Simulation summary

cubic AuSr₃Ba (space group Pm3̄m) / DFT-r2SCAN / colour parameter L* 82 / a* -5 / b* 10 / CIELAB chroma C* 12
tetragonal Mg₃Sr₂Ba (space group P4/mmm) / DFT-r2SCAN / colour parameter L* 80 / a* -4 / b* -1 / CIELAB chroma C* 4
Hf5Ti (space group P-62m) / DFT-r2SCAN / colour parameter L* 81 / a* -2 / b* 1 / CIELAB chroma C* 3
Th2Co2Au (space group Cmmm) / DFT-r2SCAN / colour parameter L* 82 / a* 0.00 / b* 2 / CIELAB chroma C* 2
orthorhombic IrTi₃N (space group Imma) / DFT-r2SCAN / colour parameter L* 73 / a* 5 / b* 2 / CIELAB chroma C* 5
monoclinic Al₄Ga₃Ta₂ (space group C2/m) / DFT-r2SCAN / colour parameter L* 79 / a* 0.00 / b* -2 / CIELAB chroma C* 2
hexagonal Ta₉Co₂S₆ (space group P6̄2m) / DFT-r2SCAN / colour parameter L* 73 / a* 4 / b* 0.00 / CIELAB chroma C* 4
Mg8RhAu2 (space group C2/m) / DFT-r2SCAN / colour parameter L* 85 / a* -1 / b* -4 / CIELAB chroma C* 4
monoclinic ScLa₅Se₆ (space group C2/m) / r²SCAN+rVV10 / colour parameter L* 56 / a* 9 / b* 19 / CIELAB chroma C* 21
orthorhombic Cu₄Sc₂CaSi₄ (space group Immm) / DFT-r2SCAN / colour parameter L* 76 / a* -1 / b* 0.00 / CIELAB chroma C* 1
cubic Ni₃Sc (space group Pm3̄m) / DFT-r2SCAN / colour parameter L* 83 / a* -1 / b* 3 / CIELAB chroma C* 3
Sc2Co (space group I4/mmm) / DFT-r2SCAN / colour parameter L* 74 / a* 4 / b* 4 / CIELAB chroma C* 6
LaCu2SnSb (space group P4/nmm) / DFT-r2SCAN / colour parameter L* 78 / a* -1 / b* 1 / CIELAB chroma C* 2
orthorhombic RhMo₃Nb₄ (space group Pmmm) / DFT-r2SCAN / colour parameter L* 84 / a* 2 / b* 7 / CIELAB chroma C* 7
monoclinic Pt₃Rh₄Mo₂ (space group C2/m) / DFT-r2SCAN / colour parameter L* 88 / a* 0.00 / b* 1 / CIELAB chroma C* 1
hexagonal Zr₁₁Y (space group P6/mmm) / DFT-r2SCAN / colour parameter L* 81 / a* 2 / b* 1 / CIELAB chroma C* 2
hexagonal In₃IrLa₃Si₂ (space group P6̄2m) / DFT-r2SCAN / colour parameter L* 76 / a* 3 / b* -3 / CIELAB chroma C* 4
Mg2Ag3Zn4 (space group C2/m) / DFT-r2SCAN / colour parameter L* 91 / a* 0.00 / b* 2 / CIELAB chroma C* 2
hexagonal AgYGe (space group P6̄2m) / DFT-r2SCAN / colour parameter L* 74 / a* 0.00 / b* -2 / CIELAB chroma C* 2
tetragonal InNb (space group I4/mmm) / DFT-r2SCAN / colour parameter L* 78 / a* 2 / b* -1 / CIELAB chroma C* 3
orthorhombic ordered VW₁.₅Mo₁.₅ (space group Immm) / DFT-r2SCAN / colour parameter L* 80 / a* 1 / b* 2 / CIELAB chroma C* 2
La3Rh2Cu2Ge4 (space group Immm) / DFT-r2SCAN / colour parameter L* 72 / a* -1 / b* 3 / CIELAB chroma C* 3
orthorhombic Ga₈Ir₃Ho₃ (space group Immm) / DFT-r2SCAN / colour parameter L* 76 / a* -1 / b* 2 / CIELAB chroma C* 2
AuCu3-type Sn₃Gd / DFT-r2SCAN / colour parameter L* 87 / a* -1 / b* 1 / CIELAB chroma C* 2